Computed values

Calculations on monoclinic Dy3Se7Y2 (space group C2/m) with r2SCAN yield a theoretical density of 6.52 g/cm^3, an energy relative to competing phases of 19 meV per atom and an electronic density of states at the Fermi level N(EF) of 0.13 per eV per atom.

Calculations on the (101) surface of ZnIn2SnP4 (space group I-42m) with r2SCAN+rVV10 yield a surface energy of 0.97 J/m².

Calculations on rhombohedral CdMg2O6W (space group R3) with r2SCAN yield an E_f of -2.42 eV per atom.

With r2SCAN+rVV10, we obtain for a neutral Te vacancy in Ba2CdTe3 (space group Pnma) (Te-rich) a ΔEf of 2.59 eV.

With r2SCAN+rVV10, we obtain for the (001) face of tetragonal In2LiPSe2 (space group I-4m2) (remark: may be polar) a surface energy of 1.08 J/m².

With r2SCAN, we obtain for tetragonal Cu4Ni5 (space group I4/mmm) an E_f of 0.06 eV per atom.

Calculations on monoclinic AlBrO3Sr2 (space group P21/c) with r2SCAN yield an atomic volume of 19.5 Å3/atom.

Calculations on the (100) surface of Zr5O2 (space group C2/c) with the study of adsorption in HSE06+D4 (starting from r2SCAN's structures) yield a H adsorption energy (HSE06+D4) of -1.33 eV.

With LDA, we obtain for orthorhombic In2MgS4 (space group Imma) a shallow-donor binding energy in the hydrogenic effective-mass approximation of 10.3 meV, a donor Bohr radius of 51.7 Å and a static dielectric constant for point-charge screening of 13.5.

With r2SCAN, we obtain for a dilute Zn solute in TaVB3 (space group Cmcm) an enthalpy of solution of Zn of 1.53 eV, an enthalpy of solution of Zn at saturation of 1.53 eV and a volume change per Zn solute atom of 1.7 Å3.

Calculations on tetragonal AgCuGeHgTe4 (space group I-4) with HSE06 yield a calculated minimum direct band gap of 0.23 eV and a calculated Eg (with SOC) of 0.00 eV.

With r2SCAN+rVV10, we obtain for the (10-1) surface of KSbP2S6 (space group P21) an E_vac − E_VBM of 6.22 eV.

Calculations on CaSnSe2 (space group R-3m) with HSE06 yield a calculated bandgap energy of 1.44 eV.

With PBEsol, we obtain for the (010) surface of Ti8Si (space group C2/m) a workfunction of 3.95 eV.

With r2SCAN+rVV10, we obtain for cubic Pt4Rb3Tl4 (space group I-43m) an E_f of -0.20 eV per atom.

Calculations on the (103) surface of AgCuAl2Se4 (space group I-42m) with r2SCAN yield a surface energy of 0.41 J/m².

Calculations on tetragonal Hg2OS (space group I-42d) with r2SCAN yield a theoretical density of 8.71 g/cm^3, an energy relative to competing phases of 347 meV per atom, a cohesive energy of 1.88 eV per atom and an electronic density of states at the Fermi level N(EF) of 0.02 per eV per atom.

With r2SCAN, we obtain for the (001) face of monoclinic Ca8O38SbTa11 (space group P2) a surface energy of 1.08 J/m².

Calculations on Rb2CrO4 (space group Pnma) with r2SCAN+rVV10 yield a theoretical density of 3.80 g/cm^3, an energy relative to competing phases of -193 meV per atom and a cohesive energy of 4.59 eV per atom. As measured, it has a density of 3.518 g/cm³ (298 K).

With HSE06 with spin-orbit coupling, we obtain for ThAsTe (space group P4/nmm) a SOC-induced band gap narrowing (HSE06) of 0.00 eV.

Calculations on pyrite-type P2Pt (space group Pa-3) with derived from a search for surface states (r2SCAN) yield a semi-local surface gap normalised to the bulk value, Eg,surf/Eg,bulk of 14 %.

With HSE06 with independent particles, at 589 nm, we obtain for orthorhombic Ga2GeMgN4 (space group Pmn21) (wavelength: 589) a HSE06 refractive index at 589 nm (for photon energies below the direct gap) of 2.17 and a 589 nm birefringence with the HSE06 hybrid functional (if the photon energy is less than the direct gap) of 0.021.

With PBEsol, we obtain for the (21-30) face of NiAs-type STi a surface energy of 1.46 J/m².

Calculations on SnGe4Te4Se (space group R3m) with r2SCAN+rVV10 yield an E_f of -0.12 eV per atom.